First-principles data

Crystal	System	Method	Remark	E_mix (reference: Sn₂SSe₃ and Ge₂SSe₃ sheets of the same type) [meV atom⁻¹]
ordered Sn₀.₂₅Ge₀.₇₅S₀.₅Se₁.₅	two-dimensional structure	r2SCAN	doubtful: it includes the strain energy of another functional's geometry	12.70